Computed values

* second intermediate in the aqueous cleavage of the B-O bond of B(OH)2-OSi(OH)3 (a cluster model of borosilicate glass) by water, 6 further explicit waters, in pure water, associative path; at this point: adduct: ωB97M-V/SMD//B3LYP-D4 Wiberg index of the scissile B–O bond to the leaving group 0.76, IAO partial charge of the central B 0.88 e, IAO-derived partial atomic charge on the O being displaced -0.89 e
* second transition state in the aqueous cleavage of the B-O bond of B(OH)F-OSi(OH)3 (a cluster model of borosilicate glass) by F⁻ with NH4⁺, 3 further explicit waters, etchant at 1 mol/L, its parts already together, associative path; at this point: H transfer: ωB97M-V/SMD//B3LYP-D4 Wiberg index of the scissile B–O bond to the leaving group 0.63, IAO partial charge of the central B 1.02 e, IAO-derived partial atomic charge on the O being displaced -0.81 e